Crystal; Case; Theory; Remark; net growth per cycle (GPC) of Ru at 100 °C [atoms/nm²]; net growth per cycle (GPC) of Ru at 200 °C [atoms/nm²]
two-step (AB) thermal ALD of Ru on single-crystal Ru(0001), A = Ru(CO)5, B = N2O; doses: 10 Pa for 2 s then 100 Pa for 10 s, with 5 s purges; a mean-field microkinetic model on r2SCAN+rVV10//rev-vdW-DF2 (worse than guessing on published processes); "this model missed its lab check; the model has no sink for the precursor's carbon, so any that stays limits growth; unlimited, CVD-like growth from an endless supply of gas"; 0.21; 100